Computed values

r2SCAN+rVV10 gives the reaction W-O + H2O → W-OH + H-O of one molecule with one W-O bond in amorphous WO3 (at one 1.94 Å bond picked as typical, with the attacked W bonded to 6 O, and the leaving O to 2 W at an angle of 121° to the bond, with the molecule beside it, before it reacts) (remark: a learned potential made the glass; other bonds change too; its cells are open ones, with large voids) a W–O distance for the scissile bond (attacked to departing atom) of 1.94 Å, a W–O distance (attacked atom to the molecule's O) of 4.65 Å, a distance d(O–H) between the molecule's O and the H being transferred of 0.97 Å and a distance of the transferred hydrogen atom from the leaving oxygen atom of 5.45 Å.